DFT results

Crystal  Symmetry  Functional  Remark  Energy of mixing ΔE_mix (reference states: Fe4Pt3Ni2 and Fe4Pt3Cu2, both in space group C2/m) [meV per atom]
Fe4Pt3CuNi  #8  r2SCAN meta-GGA  doubtful: it includes the strain energy of another functional's geometry  -0.516